Simulation summary

A surface O atom (bonded to Zn, and to B of the adsorbate; accepting an H bond from O; 0.5 Å above the adsorbate-free surface's top heavy atom) beside intact adsorbed BCl3 on hydroxylated wurtzite ZnO(0001) with a bridging OH density of 5.6 × 10¹⁴ cm⁻² (0.92 nm⁻² coverage) was studied in r²SCAN+rVV10 (remark: the slab has an unscreened polarization field; at best metastable, as a reacted form is lower; a bond of the surface opens), where its bond length O-Zn equals 1.97 Å, its bond length O-B (to the adsorbate) equals 1.35 Å and its hydrogen-bond length from H to its acceptor (accepted from O) equals 1.43 Å.
The reaction GaMe3 → GaMe2* + Me* (dissociative adsorption) on bare monoclinic HfO2(-111) (1.31 nm² cell) was studied in r²SCAN+rVV10, where its zero-point correction to the adsorption energy before reaction equals 0.01 eV and its zero-point correction to the reaction energy (from the separated reactants to the product) equals -0.01 eV.
An O atom (bonded to 3 In and 1 Zn; 2.70 Å from the defect) at an O vacancy holding one H (charge -1; as H on metal; the missing O was bonded to 3 In and 1 Zn; nearest metals Zn at 2.1 Å, In at 2.3 Å, In at 2.5 Å, In at 2.5 Å and In at 2.8 Å) in underdense amorphous InGaZnO$_4$ of density 5.53 g/cm³ was studied in DFT-r2SCAN (remark: not checked against measurements; a learned potential made the glass; it may ionize in a larger cell; metals trap two of the electrons, and in HSE06 such forms are almost never as stable as charge +1; without the cell's charged background, about 0.2 eV higher per unit of positive charge; with the core hole its sign may differ), where its initial-state O 1s binding-energy shift (relative to its element's mean in the defect-free film) equals 0.28 eV and its initial-state O 1s binding-energy shift (relative to the same atom without the defect) equals 0.04 eV.
Within DFT-r2SCAN, MoP (molybdenum monophosphide) (space group P$\bar{6}$m2, hexagonal) (WC structure, sheared on the (10$\bar{1}$0) plane in the [$\bar{1}$2$\bar{1}$0] direction, all other stresses zero) is found to have a shortest Mo-P distance (among the unstrained crystal's neighbours, at the highest stress) of 2.4 Å and a longest Mo-P distance (among the unstrained crystal's neighbours, at the highest stress) of 2.52 Å.
Within HISS + one-dimensional multiphonon theory with HSE06 coupling, a $\mathrm{B_{C}}$-$\mathrm{Vac_{Si}}$ pair in 4H-carborundum (space group P6$_3$mc, hexagonal) (at the h site of Si and the k site of C, spin moment 0 μB in charge state +3 and 1 μB in charge state +2) (remark: it has rearranged away from the named sites; the spin is unsure; may be a broken-symmetry spin state; one charge is never the lowest (negative U); the repulsion is overstated; such values missed their lab check badly, and real capture can be far faster) is found to have a direct multiphonon capture cross-section at 300 K (hole capture at charge +2) of 2e-21 cm².
A $\mathrm{N_{O}}$-$\mathrm{Y_{Zr}}$ pair in ordered Hf$_{0.5}$Zr$_{0.5}$O$_2$ (space group Pc, monoclinic) (polar orthorhombic phase, Hf and Zr in alternate (001) planes, charge +1, spin 1/2, on the O site with 2 Hf and 1 Zr at a mean 2.11 Å, about C1 symmetry, nucleus: O with 2 Zr at 2.04 to 2.12 Å and 1 Hf at 2.20 Å, 2.61 Å from the atom with the most spin) was studied in DD-PBE0 on HSE06 geometries, where its isotropic ¹⁷O hyperfine coupling a equals -6.08 MHz, its axial ¹⁷O hyperfine coupling b (A∥ = a + 2b) equals -4.87 MHz, its quadrupole coupling eQVzz/h of ¹⁷O equals 1.41 MHz and its net spin on the atom (in its Voronoi cell) equals 0.028 electrons.
F at the Σ9 (114)[1-10] symmetric tilt grain boundary in fcc Cu (substituting for Cu 3.0 Å from the boundary plane, one solute atom per 1.08 nm²) was studied in DFT-r2SCAN (remark: this method missed its lab check), where its segregation energy from a substitutional site in bulk Cu (negative if bound) equals -0.29 eV.
a single interstitial Rh atom in a-TeO$_2$ (mean over the most stable site of each cell) was studied in HSE06 on r²SCAN geometries (remark: not checked against measurements; a learned potential made the glass), where its transition level above valence band (+3/+1) equals 1.68 eV and its transition level above valence band (+1/-1) equals 2.22 eV.
Within harmonic transition-state theory on rev-vdW-DF2, the reaction RuCl2(CO)3* → RuCl2(CO)2* + CO* on Ru/Si-terminated CsCl-type RuSi(110) precovered with 3.1 N(CH3)2 per nm² (0.97 nm² cell) (remark: this method missed its lab check on clean surfaces' barriers; the surface itself rearranges; the layer rearranges into a higher form than its reference, and a lower one may exist; may be too fast, as any rise to the separated fragments isn't counted; further bonds break past the saddle) is found to have a log10 of the forward rate constant in s⁻¹ (200 °C) of 5.3, a log10 of the forward rate constant in s⁻¹ (300 °C) of 6.6, a log10 of the forward rate constant in s⁻¹ (400 °C) of 7.5 and a log10 of the reaction probability per collision from the gas (300 °C, if the layer doesn't block it) of 0.0.
Within r²SCAN+rVV10//rev-vdW-DF2, the reaction Cu(hfac)(cod)* → Cu(CF3C(O)CC(CF3)O)(cod)* + H* on Al-terminated θ-CuAl2(001) precovered with 13.7 H per nm² (1.83 nm² cell, cod: 1,5-cyclooctadiene, hfac: hexafluoroacetylacetonate) (remark: the same calculation in rev-vdW-DF2 missed its lab check on clean surfaces' barriers; the surface itself rearranges; the layer rearranges into a higher form than its reference, and a lower one may exist; may include a further rebuilding of the surface) is found to have an energy of the transition state relative to the gas-phase reactant of 0.04 eV.
Within DFT-r2SCAN, an O atom (bonded to 1 In and 3 Zn; 2.90 Å from the defect) at an O vacancy (charge 0; the missing O was bonded to 4 Zn; nearest metals Zn at 1.6 Å, Zn at 1.7 Å, Zn at 1.8 Å, Zn at 2.4 Å and Zn at 3.4 Å) in amorphous indium zinc oxide with an atomic In:Zn ratio of 1:2 (remark: not checked against measurements; a learned potential made the glass; with the core hole its sign may differ) is found to have an initial-state O 1s binding-energy shift (relative to its element's mean in the defect-free film) of -0.37 eV and an initial-state O 1s binding-energy shift (relative to the same atom without the defect) of -0.05 eV.
An O atom (bonded to 3 Zn; to 4 Zn without the defect; 2.98 Å from the defect) at interstitial H (charge -1; as H on metal; nearest metals Zn at 1.6 Å, Zn at 1.7 Å, Zn at 2.4 Å, Zn at 2.5 Å and In at 3.1 Å) in amorphous indium zinc oxide with an atomic In:Zn ratio of 1:5 was studied in HSE06 on r²SCAN geometries (remark: such values missed their lab check; a learned potential made the glass; usually not the lowest form at this charge), where its quadrupole coupling C_Q of ¹⁷O equals -4.13 MHz.
Within BEEF-vdW on rev-vdW-DF2 geometries, an ordered monolayer of C6H6O (R-OH → RO* + H*, R = phenyl, H* on a surface anion) on clean GaN(10$\bar{1}$0) (2.43 molecules per square nanometre, with 2 in the computational cell) (remark: this kind of calculation missed its lab check; such changes were mostly too negative) is found to have a change in work function on coating (the step in the vacuum level, with no band bending) of -0.77 eV.
Within HSE06 on r²SCAN geometries, a recoiling N atom in BN (hexagonal BN structure, bonded to 3 B, 192-atom cell at 0 K, at r2SCAN+rVV10's lattice, kicked along [1 -0.27 -0.73 -0.74], 64° from pointing at a bonded neighbour, on a line that passes 0.7 Å from the B atom 4.0 Å ahead, one trajectory after a recoil of 29.7 eV) (remark: not checked against measurements) is found to have a potential energy over the perfect crystal's (at the trajectory's highest frame) of 23.49 eV.
Within DFT-r2SCAN, the (100) surface of Si2N2O (space group Cmc21) (sinoite structure, axes c < b < a, 17.8 Å slab, relaxed in the 1×1 cell, a cut that shares one atomic plane's atoms between the two sides, with O outermost on both sides) (remark: may depend on the slab's thickness; the clean faces are a reconstruction, which may need heat to form; the slab may have begun to change phase, so it may depend on the thickness; may be a surface state) is found to have a depth of the highest filled level below the vacuum level of 7.08 eV.
Within LAK on r²SCAN geometries, an O atom (bonded to 1 In and 2 Ga; 2.96 Å from the defect) at interstitial H (charge +1; as a hydroxyl; nearest metals Ga at 2.4 Å, In at 2.6 Å, Ga at 2.7 Å, In at 2.7 Å and Ga at 2.8 Å) in amorphous indium gallium oxide with an atomic In:Ga ratio of 2:1 (remark: such values missed their lab check; a learned potential made the glass) is found to have a quadrupole coupling C_Q of ¹⁷O of 4.98 MHz.